Calculated properties

Al2Mg (I4/mmm, tetragonal), neutral antisite aluminum on the magnesium sublattice (AlMg), 27-atom supercell, Mg-rich conditions / PET-OMat-S (machine-learned potential) / formation energy 0.0 eV
Ge5Sn (P2/m, monoclinic), neutral vacancy on the germanium sublattice (VGe) (site 1 of 5), 24-atom supercell, Ge-rich conditions / MACE-MPA-0 (machine-learned potential) / formation energy 1.2 eV